DFT results

[SevenNet-0 (machine-learned potential)] ordered SrTe0.2S0.6Se0.2 (Cm, #8): transverse sound velocity vt of the polycrystalline aggregate = 2.354 km s⁻¹, θD from elastic constants = 249.4 K
[DFT (PBEsol)] Hf4Pt4Zn3Hg (P-1): transverse sound velocity vt of the polycrystalline aggregate = 1.964 km s⁻¹, θD from elastic constants = 254.6 K
[DFT (PBEsol)] BaSrCaAs2 (Cmc2_1, #36): transverse sound velocity vt of the polycrystalline aggregate = 2.045 km s⁻¹, θD from elastic constants = 212.2 K
[r2SCAN meta-GGA] PbCd5Te5S (R3): transverse sound velocity vt of the polycrystalline aggregate = 1.289 km s⁻¹, θD from elastic constants = 132.7 K
[PET-MAD-S 1.6+D3(BJ) (machine-learned potential)] KNaYScTe4 (P2/m): transverse sound velocity vt of the polycrystalline aggregate = 2.112 km s⁻¹, θD from elastic constants = 220.4 K
[PET-OMAD-S (machine-learned potential)] PbB2Se2S2 (C2, #5): transverse sound velocity vt of the polycrystalline aggregate = 2.150 km s⁻¹, θD from elastic constants = 262.3 K
[DFT (PBEsol)] Na4AuBr3 (Cmmm, #65): transverse sound velocity vt of the polycrystalline aggregate = 1.619 km s⁻¹, θD from elastic constants = 181.0 K
[HSE12] Cs5RbCl2Br4 (C2/m, #12): transverse sound velocity vt of the polycrystalline aggregate = 1.313 km s⁻¹, θD from elastic constants = 121.4 K